Simulation summary

| Compound | Symmetry | Case | Functional | Remark | eQV_zz/h at the ⁷⁵As nucleus [MHz] | Quadrupole asymmetry parameter |
|---|---|---|---|---|---|---|
| zinc-blende GaAs | F-43m | vanadium (V, which isn't a vacancy) on Ga's site, charge -1, spin 3/2, about C3v symmetry, nucleus: As with 4 Ga at 2.44 to 2.45 Å, 6.31 Å from the atom with the most spin, mean of 3 alike | HSE06 | rough, as it's sensitive to the k-mesh | -13.1 | 0.43 |